Computed values

formula & system & method & remark & C_Q (e²qQ/h) of ¹¹⁵In [MHz] \\
\hline
reduced-density amorphous InGaZnO4 (ρ = 5.53 g cm⁻³) & In atom (bonded to 6 O; 3.11 Å from the defect) at interstitial H (charge -1; as H on metal; nearest metals Zn at 1.8 Å, In at 1.9 Å, Zn at 2.5 Å, Ga at 2.8 Å and In at 3.1 Å) & HSE06 on r2SCAN geometries & such values missed their lab check, which had only other elements; a learned potential made the glass; usually not the lowest form at this charge & 249 \\